With DFT-PBE, we obtain for the TiInAs2(11-20) surface in P3m1 (8.4 Å film) a surface energy σ of 0.2 J/m².

Calculations on Cs2PbSnI6 in P4/mmm with revPBE+D3(BJ) yield an average electron effective mass of 0.11 m_e.

Calculations on the (11-20) surface of CoNi in R-3m (4.9 Å film) with DFT (LDA) yield a calculated energy gap of 0.0 eV.

With DFT-PBEsol, we obtain for Li4H8O4I2BrCl in Pm a ΔH_f of -1.3 eV atom⁻¹.